Task: estimate the rev-vdW-DF2 result for substitutional Nb at the Ti site 2.8 Å below the Si/Ti-terminated C54-TiSi2(131) surface (axes a < b < c).
Answer: signed vertical distance of Nb above the clean slab's top atoms -2.82 Å, distance of Nb from the ideal lattice position 0.00 Å, nearest-neighbor Nb–Si distance 2.58 Å, nearest-neighbor Nb–Ti distance 3.12 Å, QTAIM charge of Nb 0.72 e and Δr_max (host atoms) 0.05 Å